First-principles data

| Compound | Space group | System | Theory | Remark | Result |
|---|---|---|---|---|---|
| face-centered cubic Ir | - | -1.5% biaxial strain in the (110) plane | DFT-r2SCAN | - | near-Fermi-level density of states (DOS, window half-width ≈ 0.2 eV) 0.867 states/eV per atom; mean magnitude of the group velocity on the Fermi surface 8.198 10⁵ m/s; elastic strain energy 16.75 meV atom⁻¹; direction-averaged in-plane stress σip (positive for tension) -12.86 GPa |
| MoNi3 | Pmmn | - | DFT-PBEsol | - | near-Fermi-level density of states (DOS, window half-width ≈ 0.2 eV) 0.785 states/eV per atom; isotropic shear modulus μ (Hill approximation) 101.9 GPa; isotropic Young's modulus in the Voigt–Reuss–Hill (VRH) scheme 270.3 GPa; ν (Hill average) 0.327; polycrystalline longitudinal sound velocity 6.328 km s⁻¹; polycrystalline transverse sound velocity 3.211 km s⁻¹ |
| Ag5Au2 | C2/m | +2% biaxial strain in the (100) plane | rSCAN | - | near-Fermi-level density of states (DOS, window half-width ≈ 0.2 eV) 0.260 states/eV per atom |
| MoPt2Se4Te2 | Cm | - | rev-vdW-DF2 | doubtful: the average over energy may be far from the value at the Fermi level itself, and can even change the other way | near-Fermi-level density of states (DOS, window half-width ≈ 0.2 eV) 0.500 states/eV per atom |
| PdAl8 | I4/mmm | - | DFT-PBEsol | doubtful | near-Fermi-level density of states (DOS, window half-width ≈ 0.2 eV) 0.411 states/eV per atom |
| Cd2Hg3S3Se2 | R-3m | on the lattice of Cd2Pb3S3Se2 | DFT-HSE06 | - | near-Fermi-level density of states (DOS, window half-width ≈ 0.2 eV) 0.264 states/eV per atom |
| gray As | - | +4.5% uniaxial strain along [11-20] | r²SCAN+rVV10 | doubtful: the k-mesh, or the interpolation on it, may be too coarse | near-Fermi-level density of states (DOS, window half-width ≈ 0.2 eV) 0.083 states/eV per atom |
| Ca3ScAu4 | P4/mmm | -4.5% biaxial strain in the (001) plane | vdW-DF-cx | - | near-Fermi-level density of states (DOS, window half-width ≈ 0.2 eV) 0.665 states/eV per atom |
| Hf3IrCu2Al3 | P-62m | at 12 GPa | DFT (LDA) | - | near-Fermi-level density of states (DOS, window half-width ≈ 0.2 eV) 0.687 states/eV per atom |
| Sc2MnCuCd4 | Amm2 | - | DFT-PBEsol | - | near-Fermi-level density of states (DOS, window half-width ≈ 0.2 eV) 0.684 states/eV per atom; degree of spin polarisation around EF -16.29 %; highest spin moment of any atom 3.307 μ_B |
| ZrNi2Cd3 | P6/mmm | - | DFT-HSE06 | - | near-Fermi-level density of states (DOS, window half-width ≈ 0.2 eV) 0.522 states/eV per atom |
| Ta5Ru | Cmmm | +3% shear strain between [010] and [100] | DFT-r2SCAN | - | near-Fermi-level density of states (DOS, window half-width ≈ 0.2 eV) 0.726 states/eV per atom; elastic strain energy 2.945 meV atom⁻¹; shearing stress (τ) 1.982 GPa |